- NaAg2SeCl8 (space group P2/m, No. 10): r2SCAN+rVV10 distance to the next valence band of its spin 0.02 eV
- Cs2Cu(SeO3)2 (space group C2/m, No. 12): r²SCAN distance to the next valence band of its spin 0.98 eV
- YCrTeO6 (space group P-31c): r2SCAN+U distance to the next valence band of its spin 0.00 eV
- Li3Pb2US6 (space group C2/m, No. 12): r²SCAN distance to the next valence band of its spin 0.03 eV
- Na4Ag3PbF12 (space group Im-3): r²SCAN distance to the next valence band of its spin 0.00 eV, distance to the valence top of the other spin 0.65 eV
- scheelite YbPO4: r²SCAN distance to the next valence band of its spin 0.00 eV, distance to the valence top of the other spin 0.10 eV
- Ca2NiAsO6 (space group P2_1/m, No. 11): r2SCAN+U distance to the next valence band of its spin 0.00 eV
- C14H26AuF6N10Ni2O4P (space group P-1, No. 2): r2SCAN+rVV10 distance to the next valence band of its spin 0.15 eV
- C16H32CoN2O16P4 (space group P-1, No. 2): r2SCAN+rVV10 distance to the next valence band of its spin 0.06 eV, distance to the valence top of the other spin 1.04 eV
- Ca3VI8 (space group R-3m): r2SCAN+U+rVV10 distance to the next valence band of its spin 0.00 eV
- Ba2Cu2PaSe5 (space group C2/m, No. 12): r2SCAN+rVV10 distance to the next valence band of its spin 0.61 eV
- BaPd3F9 (space group C222_1, No. 20): r²SCAN distance to the next valence band of its spin 0.00 eV
- TlMnIO6 (space group P312, No. 149): r²SCAN distance to the next valence band of its spin 0.27 eV
- Cs3Ba2PuO6 (space group C2/m, No. 12): r²SCAN distance to the next valence band of its spin 0.01 eV
- V9Sb7O32 (space group P-1, No. 2): r2SCAN+U distance to the next valence band of its spin 0.01 eV
- Ca3V2O7 (space group Cm, No. 8): r2SCAN+U distance to the next valence band of its spin 0.18 eV
- La3FeWO6S3 (space group P6_3/m, No. 176): r²SCAN distance to the next valence band of its spin 0.00 eV
- BiMnCrO6 (space group P42nm): r2SCAN+U distance to the next valence band of its spin 0.39 eV
- Y3MnInS7 (space group P63): r²SCAN distance to the next valence band of its spin 0.00 eV
- Ba2PaBr8 (space group C2/m, No. 12): r2SCAN+rVV10 distance to the next valence band of its spin 1.92 eV, distance to the valence top of the other spin 1.95 eV
- KU2O6 (space group F-43m, No. 216): r2SCAN+U distance to the next valence band of its spin 0.83 eV, distance to the valence top of the other spin 0.78 eV
- Na2MnGaS4 (space group I-4, No. 82): r²SCAN distance to the next valence band of its spin 0.08 eV
- Cd3MnSe4 (space group P-43m, No. 215): r2SCAN+rVV10 distance to the next valence band of its spin 0.00 eV
- NaVO(PO4) (space group P2_1/c, No. 14): r2SCAN+U distance to the next valence band of its spin 0.07 eV